Computed values

trigonal Ca3Au2Se2 (P-3m1, No. 164) / DFT-r2SCAN / ΔE_f -1.50 eV atom⁻¹
cubic Lu3Ru4Ge13 (210) (Pm-3n, No. 223) / DFT-r2SCAN / surface energy σ 1.11 J/m2
orthorhombic HfZnAlGe (110) (Pmmm, No. 47) / DFT-r2SCAN / electron work function 4.25 eV
Cs2CuGaP2 (P42/m) / DFT-r2SCAN / ρ_calc 4.35 g/cm^3 / E_hull (compound itself excluded from the hull) 34 meV atom⁻¹ / E_coh per atom 2.95 eV atom⁻¹
trigonal LiNb6In2B3Bi2 (P-3m1, No. 164) / DFT-r2SCAN / ρ_calc 8.35 g/cm^3 / E_hull (compound itself excluded from the hull) 80 meV atom⁻¹ / E_coh per atom 5.26 eV atom⁻¹ / total DOS at the Fermi energy 0.47 per eV per atom
rhombohedral Ca6C32F7 (R3, No. 146) / DFT-r2SCAN / elastic shear modulus 66 GPa / elastic modulus (E) 163 GPa
orthorhombic Sc3BO6 (Pnma, No. 62) / DFT-r2SCAN / ΔE_f -3.54 eV atom⁻¹
tetragonal Cs5HI4 (P4/m, No. 83) / DFT-HSE06 / calculated band gap E_g 4.07 eV
trigonal Mg2Sb4SiI8 (10-14) (P3m1, No. 156) / r2SCAN+rVV10 (remark: may be polar) / surface energy σ 0.26 J/m2
Rb8PdI6 (Pm-3m), (110) surface / r2SCAN+rVV10 / surface energy σ 0.20 J/m2
trigonal GdHf16Ta(CN2)9N18 (P3, No. 143) / DFT-r2SCAN / ΔE_f -1.26 eV atom⁻¹
Sr24MnNbW6N32 (Cm), (010) surface, no spin / DFT-r2SCAN / surface energy σ 1.18 J/m2
TlGa26SbAs26 (F-43m) / r2SCANh / ΔE_f -0.45 eV atom⁻¹
2H-aluminum phosphide, Mg substituting for Al / the study of a defect (r2SCAN, against HSE06's band edges) / ΔH_f of the defect at E_F = E_VBM + E_g/2 in its most favorable growth limit 0.48 eV
orthorhombic copper(II) nitrate (Cmc21, No. 36) / r2SCAN+U+rVV10 / ΔE_f -0.45 eV atom⁻¹; vs observed: Cu(NO3)2 (phase not stated): formation enthalpy -303 kJ/mol (298 K)
tetragonal HgCdS2 (I-42d, No. 122) / r2SCAN+rVV10 / ρ_calc 6.19 g/cm^3 / E_hull (compound itself excluded from the hull) 26 meV atom⁻¹ / E_coh per atom 2.54 eV atom⁻¹